crystal & space group & functional & remark & result & experiment \\
\hline
Cu2CdSnTe2Se2 & C2 & hybrid DFT (HSE06) & - & theoretical smallest direct band-gap energy E_g,dir 0.70 eV & - \\
Lu2Hf2O7 & C2/m & hybrid DFT (HSE06) & - & theoretical smallest direct band-gap energy E_g,dir 5.97 eV & - \\
Ca2O12RaY6 & No. 174 & hybrid DFT (HSE06) & - & theoretical smallest direct band-gap energy E_g,dir 4.67 eV & - \\
Ag2AsCuO4 & No. 1 & hybrid DFT (HSE06) & - & theoretical smallest direct band-gap energy E_g,dir 1.66 eV; theoretical E_gap with SO coupling 1.12 eV; density 6.12 g/cm³; energy relative to the most stable decomposition products 93 meV/atom & - \\
CCl2Ho2 & No. 166 & HSE06+D3 & 4f levels left out & theoretical smallest direct band-gap energy E_g,dir 1.63 eV; theoretical E_gap with SO coupling 1.57 eV & - \\
wolframite-type GaO4Ta & - & hybrid DFT (HSE06) & - & theoretical smallest direct band-gap energy E_g,dir 5.38 eV & - \\
Ra3ZnO4 & R-3c & DFT (r2SCAN) & - & theoretical smallest direct band-gap energy E_g,dir 2.06 eV & - \\
NaP2 & No. 12 & hybrid DFT (HSE06) & - & theoretical smallest direct band-gap energy E_g,dir 1.98 eV & - \\
Al3O6Y & No. 15 & hybrid DFT (HSE06) & - & theoretical smallest direct band-gap energy E_g,dir 6.54 eV & - \\
Mo2TeS3 & P3m1 & hybrid DFT (HSE06) & - & theoretical smallest direct band-gap energy E_g,dir 1.26 eV & - \\
InIrO4 & No. 14 & r2SCANh & - & theoretical smallest direct band-gap energy E_g,dir 1.05 eV; density 8.81 g/cm³; energy relative to the most stable decomposition products 36 meV/atom & - \\
zircon-type O4PSc & No. 141 & hybrid DFT (HSE06) & - & theoretical smallest direct band-gap energy E_g,dir 6.99 eV; density 3.69 g/cm³; energy relative to the most stable decomposition products -117 meV/atom & density = 3.71 g/cm³ (pretulite, calculated from X-ray cell) \\
Cu3RbSe2 & No. 12 & hybrid DFT (HSE06) & - & theoretical smallest direct band-gap energy E_g,dir 1.09 eV; density 5.65 g/cm³; energy relative to the most stable decomposition products 15 meV/atom & - \\
α-GaGeTe & - & HSE06+D3 & - & theoretical smallest direct band-gap energy E_g,dir 0.91 eV; density 5.64 g/cm³; energy relative to the most stable decomposition products -1 meV/atom & density = 5.46 g/cm³ (rhombohedral, calculated from lattice parameters, X-ray) \\
BaSi4O9 & P-6c2 & hybrid DFT (HSE06) & - & theoretical smallest direct band-gap energy E_g,dir 6.40 eV; theoretical E_gap with SO coupling 6.19 eV & - \\
GdKS4 & No. 125 & hybrid DFT (HSE06) & - & theoretical smallest direct band-gap energy E_g,dir 2.61 eV & - \\
chiolite-type Cr3F14Na5 & - & r2SCAN+U & - & theoretical smallest direct band-gap energy E_g,dir 3.32 eV & - \\
AlLa3O6 & No. 148 & hybrid DFT (HSE06) & - & theoretical smallest direct band-gap energy E_g,dir 5.43 eV; density 5.88 g/cm³; energy relative to the most stable decomposition products 164 meV/atom & - \\
CuLaSTe & No. 14 & hybrid DFT (HSE06) & - & theoretical smallest direct band-gap energy E_g,dir 1.05 eV & - \\
beta-B2HfO5 & - & r2SCANh & - & theoretical smallest direct band-gap energy E_g,dir 6.11 eV; theoretical E_gap with SO coupling 5.97 eV; density 6.89 g/cm³; energy relative to the most stable decomposition products -30 meV/atom & - \\
CrTiVSe4 & Cm & hybrid DFT (HSE06) & - & theoretical smallest direct band-gap energy E_g,dir 1.38 eV & - \\
O6Sn3W & No. 15 & hybrid DFT (HSE06) & - & theoretical smallest direct band-gap energy E_g,dir 2.66 eV & - \\
Sr3Si2As4 & C2/c & hybrid DFT (HSE06) & - & theoretical smallest direct band-gap energy E_g,dir 1.54 eV & - \\
S2SeZn3 & No. 9 & hybrid DFT (HSE06) & - & theoretical smallest direct band-gap energy E_g,dir 2.99 eV; theoretical E_gap with SO coupling 2.92 eV & - \\